ωB97X-D3(BJ) predicts that the gas-phase insertion ZrCl4 + SiHCl → Zr(SiHCl2)Cl3 (remark: the bond is only partly broken in the product) has a charge on the zirconium centre in the product by Hirshfeld partitioning of 0.49 e and a charge on the silicon centre in the product by Hirshfeld partitioning of 0.21 e.